Task: estimate the GGA-PBE result for Mg$_{2}$PbSn$_{2}$S$_{5}$ (I4/mmm) (+1% (001) biaxial strain).
Answer: out-of-plane strain ε$_{⊥}$ for the (001) orientation -0.373 %